Simulation summary

r2SCAN+U predicts that copper manganese tungsten oxide (CuMnWO6) in P42nm has a cell volume per atom of 10.3 A^3/atom.
r²SCAN predicts that the Sc-In compound ScIn in P4/mmm has an In quadrupolar coupling constant C_Q (absolute value) of 253 MHz and a highest ν_NQR(In) of 42.1 MHz.
r²SCAN gives C1 K1 N5 O1 in P21/c an average net Bader charge per K atom of 0.89 e, an average net Bader charge per C atom of 1.48 e, an average net Bader charge per O atom of -0.64 e and an average net Bader charge per N atom of -0.35 e.
r2SCAN+rVV10 gives potassium scandium bromide (KScBr4) in C2/c an electron band mass of 9.30 m_0.
r²SCAN predicts that copper titanium sulfide (Cu2TiS4) in Imma has a calculated band gap E_g of 0.00 eV.
r2SCAN+rVV10 gives SnSbSe in R-3m a B/G ratio of 1.77, a P-wave velocity V_P of 2.99 km/s, a speed of sound (transverse waves) of 1.70 km/s, a Debye-averaged speed of sound of 1.89 km/s, a Debye characteristic temperature of 182 K and a κ_min of 0.37 W/mK.
r2SCAN+U gives Ti8O13 in R-3 a titanium 3d occupation number per atom of 2.1, a normalized first moment of the occupied Ti 3d projected density of states about the VBM of -4.09 eV, an oxygen 2p occupation number per atom of 5.0 and a normalized first moment of the occupied O 2p projected density of states about the VBM of -5.10 eV.
r²SCAN gives the Ca-Zn-Al compound Ca2Zn3Al in Cm a d_NN(Zn–Al) of 2.61 Å, a nearest-neighbour spacing d(Zn–Zn) of 2.61 Å and a d_NN(Ca–Zn) of 3.07 Å.
r2SCAN+rVV10 gives rubidium cadmium zinc sulfide (Rb2CdZn2S4) in C2/m a mean atoms-in-molecules (AIM) basin volume for Rb of 26.7 Å³, a mean atoms-in-molecules (AIM) basin volume for Cd of 17.4 Å³, a mean atoms-in-molecules (AIM) basin volume for Zn of 12.8 Å³ and a mean atoms-in-molecules (AIM) basin volume for S of 29.6 Å³.
r2SCAN+U predicts that radium copper oxide (RaCuO2) in Cmcm has an abs(m_spin) on Cu (SOC) of 0.54 μB.
r²SCAN predicts that the Sc-Mn-Ga compound ScMnGa2 in Cmcm has a local magnetic moment on Sc of -0.19 μB, a local magnetic moment on Mn of 3.51 μB and a local magnetic moment on Ga of -0.05 μB.
r²SCAN predicts that palladium tin telluride (Pd6SnTe) in P4/mmm has a bare Drude plasma energy of 3.82 eV, a lowest of the three principal unscreened plasma energies of 3.31 eV, an energy of the lowest-lying plasmon of 20.98 eV, a localized surface plasmon resonance quality factor −ε_1/ε_2 at 633 nm of 0.22, an absorptance averaged over the solar spectrum in the opaque limit of 38 % and a VLT (10 nm film) of 18 %.
r²SCAN predicts that the Mg-Ag-Zn compound Mg4AgZn3 in R-3m has a bare Drude plasma energy of 8.11 eV, a lowest of the three principal unscreened plasma energies of 7.87 eV, an energy of the lowest-lying plasmon of 11.18 eV, a localized surface plasmon resonance quality factor −ε_1/ε_2 at 633 nm of 2.7, an absorptance averaged over the solar spectrum in the opaque limit of 15 % and a VLT (10 nm film) of 23 %.
r²SCAN gives calcium cobalt phosphide (Ca2Co6P5) in I4/mmm a largest magnetic moment from the spin density integrated over an atomic sphere of 0.61 μB.
r2SCAN+rVV10 predicts that potassium titanium selenide (K2Ti2Se5) in C2/c has an energy above hull (E_hull) of 23 meV/atom, an atomisation energy per atom of 4.17 eV/atom and a theoretical density of 3.91 g/cm3.
r²SCAN gives scandium tantalum germanide (ScTaGe) in P4/nmm an E_f of -0.67 eV/atom.